Calculated properties

crystal  case  functional  Wiberg bond order between the central Si and the leaving O  intrinsic atomic orbital partial charge on the central silicon atom [e]  IAO charge q(O) of the leaving atom [e]  Wiberg index of the developing Si···O bond
SiO2 cluster model Si(OSiH3)3-OH at the first transition state of its NH3-facilitated Si–O hydrolysis in water  3 further explicit waters, etchant at 1 mol/L, associative path; at this point: Si-O forms  ωB97M-V/SMD//B3LYP-D4  0.79  1.87  -0.91  0.24